First-principles data

At the HSE06@PBE level, trigonal Zn₈S₅Se₃ (No. 156) shows a calculated minimum direct band gap of 2.585 eV.

At the WC level, rhombohedral InGaAl₂O₆ (No. 146) (uniaxial strain ∥ [1-100]: +4.5%) shows a calculated minimum direct band gap of 2.777 eV.

At the DFT (PBEsol) level, Zr5S8Se2 (P-3m1) shows a calculated minimum direct band gap of 0.961 eV.

According to DFT (PBEsol), orthorhombic TaNbN₂ (No. 44) ((001)-plane biaxial strain: +1.5%) has a calculated minimum direct band gap of 0.500 eV.

At the GW (G0W0@PBE) level, ReO3-type WO₃ shows a calculated minimum direct band gap of 2.056 eV. Measurements on WO3 (P21/c) find a smallest direct gap of 3.5 eV (direct optical gap, photoelectrochemical).

According to PBE0, tetragonal AuBiZr₂O₆ (No. 123) has a calculated minimum direct band gap of 2.241 eV.

According to PBE0@PBE, orthorhombic Cs₂Au₂I₃Cl₃ (No. 42) (uniaxial strain ∥ [001]: -3.6%) has a calculated minimum direct band gap of 1.694 eV.

According to HSE06@PBE, monoclinic I₂O₅ (No. 14) ((010)-plane biaxial strain: +3%) has a calculated minimum direct band gap of 4.135 eV.